Computed values

orthorhombic Y-Co-Ga compound YCoGa (No. 62) / GGA-PBEsol / formation energy -0.5 eV per atom
triclinic GaKAs$_2$O$_7$ (No. 2) / r²SCAN / formation energy -1.7 eV per atom
hexagonal Na$_2$P (sodium phosphide) (No. 187) / r²SCAN / formation energy -0.4 eV per atom
tetragonal Pd-Au-Zn-Al compound Pd$_3$Au$_3$Zn$_2$Al$_4$ (No. 123) / r²SCAN / formation energy -0.5 eV per atom
tetragonal NaCa$_2$NiCl$_3$ (sodium calcium nickel chloride) (No. 123) / r2SCANh / formation energy -1.5 eV per atom
hexagonal MgTaN$_2$ (magnesium tantalum nitride) (No. 194) / r²SCAN / formation energy -1.3 eV per atom
trigonal Rh$_7$PdZn$_6$Te (rhodium palladium zinc telluride) (No. 156) / r²SCAN / formation energy -0.4 eV per atom
tetragonal Ta$_8$CsB$_2$Te$_8$ (No. 89) / r²SCAN / formation energy -0.6 eV per atom
orthorhombic CsAsSe$_6$ (No. 31) / r2SCAN+rVV10 / formation energy -0.3 eV per atom
MoTeSe (Pnnm) / r2SCAN+rVV10 / formation energy -0.5 eV per atom
Hf10Ta2Be4HgSi8Te4 (C2/m) / r²SCAN / formation energy -0.7 eV per atom
Ba3BeO4 (R-3c) / r²SCAN / formation energy -2.9 eV per atom
tetragonal TlNbO$_3$ (thallium niobium oxide) (No. 99) / GGA-PBEsol / formation energy -2.1 eV per atom
1T-GeS$_2$ (No. 164) / r2SCAN+D4 / formation energy -0.3 eV per atom; vs lab value: GeS2 (phase not stated): formation enthalpy = -125.4 kJ/mol (298 K)
orthorhombic Re-Rh compound ReRh (No. 62) / r²SCAN / formation energy -0.2 eV per atom
tetragonal Mg$_{32}$CrV$_7$O$_{40}$ (magnesium chromium vanadium oxide) (No. 83) / r2SCAN+U / formation energy -2.8 eV per atom
cubic TiCoSi (titanium cobalt silicide) (No. 216) / r²SCAN / formation energy -0.5 eV per atom
orthorhombic Zn$_4$S$_3$Cl$_2$ (No. 36) / r2SCAN+rVV10 / formation energy -1.0 eV per atom
triclinic AlSi$_2$O$_5$F (No. 2) / r2SCAN+rVV10 / formation energy -3.2 eV per atom
tetragonal Ac$_3$AgS$_2$ (actinium silver sulfide) (No. 129) / r2SCAN+rVV10 / formation energy -1.5 eV per atom
hexagonal Zr$_6$Sc$_{15}$CsB$_{24}$Sb$_6$N$_6$ (No. 189) / r²SCAN / formation energy -1.1 eV per atom
orthorhombic NaCu$_3$O$_4$ (sodium copper oxide) (No. 47) / r²SCAN / formation energy -1.0 eV per atom
WAs2O7 (P1) / r²SCAN / formation energy -1.6 eV per atom
rhombohedral Ru$_4$PoTe$_7$ (No. 146) / r2SCAN+rVV10 / formation energy -0.4 eV per atom